Computed values

Crystal; Symmetry; Case; Method; Remark; Result
WMoAl10; P312; Sn substituting for Al (site 5 of 5), 1 in 30; DFT-PBE; doubtful: it includes the strain energy of another functional's geometry; substitution energy 1.54 eV
tetragonal bismuth oxychloride; -; atomically thin sheet, 2 monolayers; PBEsol+D3(BJ); -; electron affinity 4.92 eV
InAlS3; R3c; -; SCAN; -; electron effective mass 0.16 electron masses
TaNbSn4Se12; -; atomically thin sheet; DFT-PBEsol; -; work function 5.43 eV
Ti4C2Te3Se; Amm2; -; rev-vdW-DF2; -; formation energy -0.54 eV per atom
BC8 carbon; -; Ga_C, 1 of 32 replaced; DFT-r2SCAN; doubtful; mean distance from the doped site to its 4 nearest neighbours 1.874 Å
BaSrF4 (11-20) surface; R-3m; 8.6 Å thick layer; DFT-PBE; -; electron affinity 1.00 eV
NbWO4; Cmmm; -; DFT (LDA); -; bulk modulus 296 GPa
Al2Si2O7 (001) surface; C2/c; 13.2 Å thick layer; optB88-vdW; -; calculated smallest direct gap 4.886 eV
Mo; Im-3m; Pb substituting for Mo, 1 in 32; DFT-PBE; doubtful; substitution energy 2.13 eV
Cd2Hg2SeTe3 (11-20) surface; R3m; 6.9 Å thick layer; DFT-r2SCAN; -; surface energy 0.23 J/m²
W4Mo3N7; P-6m2; Nb_Mo (site 2 of 2), dopant: Nb, 16.7%; DFT-PBEsol; -; density of states within about 0.4 eV of the Fermi level 0.502 states/eV per atom